Task: estimate the rev-vdW-DF2 result for the reaction H2O2* + Cl* → OOH* + HCl* on Ir(111) precovered with 7.8 Cl per nm² (1.03 nm² cell) (remark: the barrier may be too high, as the path starts above the reactants' lowest state; the saddle has no imaginary mode on a rigid slab; the layer rearranges into a higher form than its reference, and a lower one may exist; the search may have missed a lower arrangement of the layer; the saddle is mainly another motion than the bond's breaking; a reactant or product has no intact minimum).
Answer: d(O–H) at the transition state for the bond being cleaved 1.07 Å, H-Cl bond length in the transition state (forming bond) 1.71 Å, Q_ads^TS (Bader, net) -0.42 e and ZPE correction to the forward barrier -0.04 eV